DFT-r2SCAN gives interstitial Ta at the perfect screw dislocation in Si (No. 227) (Burgers vector 1/2⟨110⟩, line along ⟨110⟩, core structure: glide set, reconstructed with a double period, one defect per 15.4 Å of line) a distance from Ta to its nearest atom (in the bulk, charge 0) of 2.45 Å, a Löwdin charge of Ta (in the bulk, charge 0) of 0.03 e, a Hirshfeld moment of Ta (in the bulk, charge 0) of 0.33 μB and a relaxation volume (in the bulk, charge 0) of 6.5 Å³. ωB97M-V//r2SCAN+rVV10 predicts that the reaction O-Sn(NMe2)3* + H2O → O-Sn(NMe2)2(OH)* + HNMe2 (co-reactant's ligand exchange; following O-H* + Sn(NMe2)4 → O-Sn(NMe2)3* + HNMe2; the grafted Sn is bonded to two O of the surface) on monoclinic HfO₂(1̄11) with hydroxyl coverages of 2.3 OH/nm² (terminal) and 2.3 OH/nm² (bridging) (1.31 nm² cell) (remark: r2SCAN+rVV10 missed its lab check on barriers; a higher saddle may lie on the way; the barrier may be largely the molecule's release from another site) has an activation barrier (from the adsorbed state) of 1.33 eV, a transition-state energy (relative to the separated reactants) of -0.02 eV and a reverse barrier (from the adsorbed products) of 0.75 eV. harmonic transition-state theory on r2SCAN+rVV10//rev-vdW-DF2 gives scission of surface-bound CCF₂ into surface-bound CF₂ and a carbon adatom on Rh(100) (remark: the same calculation in rev-vdW-DF2 missed its lab check on barriers) a log10 of the forward rate constant in s⁻¹ (200 °C) of 3.2, a log10 of the forward rate constant in s⁻¹ (300 °C) of 5.0, a log10 of the forward rate constant in s⁻¹ (400 °C) of 6.3 and a log10 of the backward rate constant in s⁻¹ (300 °C, per site at unit coverages) of -2.0. PBEsol on rescaled r2SCAN geometries gives a free-standing 0.61 nm diameter [010] nanowire of Ru₂Si (No. 62) (9 atoms per repeat, as Ru6Si3) (remark: this method missed its lab check on elements' work functions) a work function of 4.36 eV. DFT-PBEsol gives the band of the N-C stretch of CH2 bonded to C and N (mixed with the N-C stretch of CH3 bonded to N; one mode per cell) at the reacting site after the step (O)2Hf(NEtMe)2* + H2O → (O)2Hf(NEtMe)(OH)* + HNEtMe (earlier: Hf(NEtMe)4 binds at O-H and loses NEtMe as HNEtMe, then the grafted group loses NEtMe as HNEtMe to another O-H) on amorphous SiO₂ slab bearing 4.1 OH per square nanometer of surface (1.5 nm² cell) (remark: not checked against measurements; one small patch, and a learned potential made the glass; the product may have lower forms) an infrared intensity (per cell, field normal to the surface) of 0.8 km/mol. DFT-r2SCAN predicts that an O atom (bonded to 2 In and 1 Ga at 1.89 to 2.19 Å) in In-Ga-Zn oxide (amorphous, 10:1:1 metal atomic ratio) (defect-free, quenched sample 5) (remark: such values missed their lab check; a learned potential made the glass) has a quadrupole coupling C_Q of ¹⁷O of 4.97 MHz and a field-gradient asymmetry η of 0.38. rev-vdW-DF2 gives Si₃H₈* splitting into SiH₃SiH₂* and SiH₃* on the (111) facet of C54-TiSi₂, Si-terminated, with 4.4 CH₃CH(CH₃)O per nm² preadsorbed (1.36 nm² cell) (remark: this method missed its lab check on clean surfaces' barriers; the surface itself rearranges; the layer rearranges into a lower form than its reference; an adsorbed state may be short-lived; it may split as it lands; the layer has a lower arrangement that the search missed; the saddle has no imaginary mode on a rigid slab; counts from the reactant's rearranged layer; the top may be too high, as its layer is in a higher form than the reactant's; the search may have missed a lower arrangement of the layer) an activation barrier from the adsorbed reactant of 2.45 eV. DFT-r2SCAN gives NiSi2 (Fm-3m) (fluorite-type structure, in tension along [111], other stresses relaxed) a volume change (at 15% tensile strain) of 7.0 %, a volume change (at 17.5% tensile strain) of 8.3 %, a volume change (at 20% tensile strain) of 9.6 %, a volume change (at 22.5% tensile strain) of 10.9 % and a volume change (at 25% tensile strain) of 12.2 %. DFT-r2SCAN predicts that fcc Cu Σ3(111)[11̄0] symmetrical tilt grain boundary with La solute (one solute atom per 0.66 nm²) (remark: not checked against measurements) has a free-surface segregation energy from a substitutional site in bulk Cu (negative if bound) (solute at its most stable site on either fracture surface) of -3.30 eV. DFT-HSE06 predicts that substitutional W on the Zn site (W_Zn) in MgZn₃Se₄ (No. 215) (an ordered alloy) has a highest stable charge of 2 e and a lowest stable charge of 0.00 e. DFT-HSE06 predicts that H at an interstitial site in amorphous In-Hf-Zn oxide (In:Hf:Zn = 3:1:2 at. ratio) (mean over 3 sites with 1 In + 1 Zn around the site) (remark: a learned potential made the glass; not checked against measurements; in r2SCAN it would probably ionise first at some sites) has a lowest single-hop barrier (charge -1, H moves among the metals) of 1.11 eV and a lowest single-hop barrier (charge -1, from H on metal to a hydroxyl) of 0.81 eV. RPBE on rescaled r2SCAN geometries gives one additional O atom incorporated in an amorphous Ni₅₀Ta₅₀ matrix (in one cell, at the highest saddle of the easiest endless path, with nearby atoms Ni 1.87, Ta 2.01, Ta 2.05, Ta 2.12 Å away, without zero-point energy) (remark: not checked against measurements; the glass itself settled at a site, which makes this unsure; a most stable site has a host atom moved to another place, and a lower one may have been missed; for H in metallic glasses such barriers are mostly above the measured ones; a learned potential made the glass) an activation energy of diffusion of 2.08 eV. DFT-HSE06 gives a Li interstitial defect (Liᵢ) in rhombohedral YOF (No. 166) (with the pure elements as reservoirs) (remark: a lower state may be missing; not checked against measurements) a formation energy with Fermi level in mid gap of -0.45 eV, a most stable charge with Fermi level in mid gap of 1 e and a formation energy with Fermi level at valence band top (charge +1) of -3.77 eV. LAK on r2SCAN geometries gives an O atom (bonded to 1 In and 2 Ga; 2.50 Å from the defect) at an O vacancy (charge +2; the missing O was bonded to 3 Ga; nearest metals Ga at 1.8 Å, Ga at 2.1 Å, Ga at 2.8 Å, In at 3.1 Å and Ga at 3.5 Å) in In-Ga-O in the amorphous phase (In:Ga at. ratio 1:2) (remark: such values missed their lab check; a learned potential made the glass) a quadrupole coupling C_Q of ¹⁷O of 3.47 MHz. r2SCAN+rVV10//rev-vdW-DF2 predicts that HI* on Mo(110) with C5H5 preadsorbed at 2.3 nm⁻² (1.75 nm² cell) (remark: the same calculation in rev-vdW-DF2 missed its lab check on clean surfaces) has an adsorption energy (negative if bound) of -0.97 eV. LAK on r2SCAN geometries predicts that a Zn atom (bonded to 4 O; 2.82 Å from the defect) at an O vacancy holding one H (charge -1; as H on metal; the missing O was bonded to 3 In; nearest metals In at 2.1 Å, In at 2.2 Å, In at 2.3 Å, Zn at 3.1 Å and Zn at 3.2 Å) in In-Zn-O in the amorphous phase (In:Zn at. ratio 1:1) (remark: such values missed their lab check; a learned potential made the glass; it may ionize in a larger cell; metals trap two of the electrons, and in HSE06 such forms are almost never as stable as charge +1) has a quadrupole coupling C_Q of ⁶⁷Zn of 22.2 MHz. PBEsol on HSE06 geometries gives substitutional Si on the Al site neighboring substitutional Zr on the Al site (Si_Al–Zr_Al) in wurtzite AlN (charge 0, spin 1, about C1 symmetry, nucleus: Al with 4 N at 1.84 to 1.91 Å, 3.19 Å from the atom with the most spin) (remark: the isotropic part lacks core polarization) an isotropic ²⁷Al hyperfine coupling a of 5.19 MHz and an axial ²⁷Al hyperfine coupling b (A∥ = a + 2b) of 0.40 MHz. DFT-r2SCAN predicts that an O atom (bonded to 1 Ga and 3 Zn; 3.33 Å from the defect) at an O vacancy holding one H (charge +1; as H on metal; the missing O was bonded to 1 Ga and 3 Zn; nearest metals Ga at 1.8 Å, Zn at 2.0 Å, Zn at 2.3 Å, Zn at 2.8 Å and Ga at 3.4 Å) in In-Ga-Zn oxide (amorphous, 1:3:6 metal atomic ratio) (remark: such values missed their lab check; a learned potential made the glass) has a quadrupole coupling C_Q of ¹⁷O of -2.22 MHz and a field-gradient asymmetry η of 0.74. HSE06 ΔSCF predicts that a Si atom (bonded to 4 O at 1.61 to 1.66 Å; bonded to the added O; 1.7 Å into the amorphous SiO2 from the interface) at interstitial O (charge -2; 0.4 Å into the amorphous SiO2 from the interface) in a stack of amorphous Al2O3 on amorphous SiO2 (remark: atoms' shifts narrowly missed their lab check; one small model of the interface; includes a wider rearrangement of the stack; atoms move off their sites; a lower structure may be missing; the frozen core made Si's shifts 12% too large in test molecules) has a core-level Si 2p binding-energy shift (relative to the same atom without the defect) of -0.80 eV. rev-vdW-DF2 predicts that the band of the Mo-N stretch of N bonded to Mo and Si (mixed with the Si-N stretch of N bonded to Mo and Si; twist of NH2 bonded to two Si; one mode per cell) at the reacting site before the step N-MoF5* + N2H4 → N-MoF4(NHNH2)* + HF (earlier: MoF6 binds at N-H and loses F as HF; one surface proton had also moved) on (0001) surface of β-Si₃N₄ bearing 6.0 NH₂ and 6.0 NH per square nanometer (1.5 nm² cell) (remark: not checked against measurements) has an infrared intensity (per cell, field normal to the surface) of 220 km/mol. DFT-PBEsol gives the band of the Ge-N stretch of N bonded to two C and Ge (mixed with the skeletal bend at N bonded to two C and Ge; the higher in wavenumber of 2 such; one mode per cell) at the reacting site after the step Ge-H* + Hf(NEtMe)4 → Ge-NEtMe* + HfH(NEtMe)3 on H-terminated Ge(100)-(2×1) (one H per dimer atom) (1.3 nm² cell) (remark: not checked against measurements; the product may have lower forms; rough, from few k-points) an infrared intensity (per cell, summed over both in-plane directions) of 36 km/mol. r2SCAN molecular dynamics predicts that a recoiling Se atom in WSe₂ (2H polytype, bonded to 3 W, 150-atom cell at 0 K, at r2SCAN+rVV10's lattice, kicked about 3° off [0001], 47° from pointing at a bonded neighbour, on a line that passes 0.2 Å from the Se atom 3.3 Å ahead, one trajectory after a recoil of 42.8 eV) has a potential energy over the perfect crystal's (at 62.37 fs) of 21.53 eV, a potential energy over the perfect crystal's (at 92.64 fs) of 23.82 eV, a potential energy over the perfect crystal's (at 138.68 fs) of 29.71 eV, a potential energy over the perfect crystal's (at 209.48 fs) of 28.07 eV, a potential energy over the perfect crystal's (at 311.07 fs) of 25.59 eV and a potential energy over the perfect crystal's (at 462.72 fs) of 23.30 eV. rev-vdW-DF2//r2SCAN+rVV10 gives the reaction GaCl3* + NMe3(g) → GaCl3(NMe3)* at a top Ga atom (originally bonded to 3 O) on Ga₂O₃(010) (β phase, bare surface) (1.37 nm² cell) (remark: not checked against measurements; a state may be metastable; the surface is metastable, as it has a lower form) a reaction energy of the ligand's uptake of -0.80 eV. DFT-r2SCAN predicts that an O atom (bonded to 2 In and 1 Ga; 2.67 Å from the defect) at interstitial H (charge -1; as H on metal; nearest metals In at 1.8 Å, Ga at 2.1 Å, In at 2.7 Å, In at 2.9 Å and In at 3.3 Å) in amorphous In-Ga oxide (In:Ga = 3:1) (remark: such values missed their lab check; a learned potential made the glass; usually not the lowest form at this charge) has a quadrupole coupling C_Q of ¹⁷O of 4.86 MHz and a field-gradient asymmetry η of 0.34. DD-r2SCAN predicts that substitutional Si on the As site neighboring an As vacancy (Si_As–V_As) in zinc-blende GaAs (net spin 1 μB at charge -1 and 0 μB at charge -2, in a metastable form at charge -1) (remark: one charge is never the lowest (negative U); the pair isn't bound at some charges; one vibration describes it poorly; such barriers missed their lab check, and real ones can be far lower) has a classical capture barrier from the configuration-coordinate curves (electron capture at charge -1) of 0.04 eV, a Marcus capture barrier (electron capture at charge -1) of 0.02 eV and a Marcus capture barrier (hole capture at charge -2) of 0.12 eV. DFT-PBEsol predicts that Hf₀.₅Zr₀.₅O₂ (polar orthorhombic, No. 29) doped with Mg and Ta on 6.25% and 12.5% of the cation sites respectively (stress-free, one quasi-random Hf13Zr13Ta4Mg2O64 cell, single domain, axis 1 the long one and 3 along the polarization as counted from fluorite) (remark: not checked against measurements) has a piezoelectric constant d33 of -2.2 pm/V, a piezoelectric constant d31 of -4.1 pm/V, a piezoelectric constant d32 of -2.2 pm/V, a piezoelectric constant d15 of -3.2 pm/V, a piezoelectric constant d24 of 8.6 pm/V and a piezoelectric constant d33,f of a clamped film (along c) of -4.01 pm/V. DFT-PBEsol gives the band of the symmetric Mo-O stretch of O bonded to Ga and Mo (mixed with the Ga-O stretch of O bonded to Ga and Mo; one mode per cell) at the reacting site after the step O-H* + O-MoO2Cl* → (O)2MoO2* + HCl (earlier: MoO2Cl2 binds at O-H and loses Cl as HCl) on amorphous InGaZnO₄ slab bearing 6.9 OH per square nanometer of surface (1.2 nm² cell) (remark: such values missed their lab check in r2SCAN+rVV10; one small patch, and a learned potential made the glass; the product may have lower forms) a harmonic wavenumber of 816 cm-1. rev-vdW-DF2//r2SCAN+rVV10 predicts that the etch step H(g) → H (on the site's neighbour Ge), with the surface's Ge-Ge parted (the first reaction of H• near the Ge-Ge back bond of (*Ge)(*Si)(*SiH)GeH) on H-covered Si₀.₅Ge₀.₅(100) surface (2×1, 1 H on each dimer atom) (near the site: one Ge that starts bonded to Si at 2.38, Ge at 2.44, Ge at 2.44 and Ge at 2.46 Å, 1.22 nm² cell) (remark: not checked against measurements; one random arrangement of the alloy) has a reaction energy (from the separated reactants to the product) of -1.18 eV. DFT-r2SCAN predicts that H at an interstitial site in amorphous In-Sn-Zn oxide (In:Sn:Zn = 4:1:1 at. ratio) (mean over O sites bonded to 2 In + 2 Sn) (remark: a learned potential made the glass; not checked against measurements) has an energy relative to the average O site (charge +1) of 0.58 eV. DFT-HSE06 predicts that substitutional C on the N site neighboring a H interstitial defect (C_N–Hᵢ) in zinc-blende BN (charge -1, spin 1/2, about Cs symmetry, nucleus: N with 4 B at 1.55 to 1.56 Å, 3.61 Å from the atom with the most spin, mean of 2 alike) (remark: this charge is never the stable one) has a principal ¹⁴N hyperfine value (smallest in size) of 15.5 MHz, a principal ¹⁴N hyperfine value (middle in size) of 15.5 MHz, a principal ¹⁴N hyperfine value (largest in size) of 16.9 MHz and a core-polarization part of the isotropic ¹⁴N hyperfine coupling of -0.09 MHz. DFT-PBEsol gives wz-GaN:Ca,Zr with 16.7% Ca and 16.7% Zr as percentages of all cation sites ((0001) film at -2% biaxial strain, one quasi-random Ga32Ca8Zr8N48 cell, single domain) (remark: not checked against measurements) an elastic constant C11 of 239 GPa, an elastic constant C12 of 127 GPa, an elastic constant C13 of 114 GPa, an elastic constant C33 of 245 GPa and an elastic constant C44 of 50 GPa. DFT-r2SCAN gives Ge migration by the vacancy mechanism in Ti2CN (I41/amd) (an ordered alloy, on Ti's site, paired with a vacancy of Ti) a Bader charge of Ge (in the lowest state) of 1.69 e, a magnetic moment of Ge (in the lowest state) of 0 μB, a relaxation volume (in the lowest state) of -0.5 Å³, a shortest Ge-C distance (in the lowest state) of 1.98 Å and a shortest Ge-N distance (in the lowest state) of 2.16 Å.